crystal	space group	theory	me* [m_0]
Sr3Ca3Ga4P8	No. 5	PBEsol	0.39
Cs3Ag2Cl3IBr	No. 119	PBEsol	0.36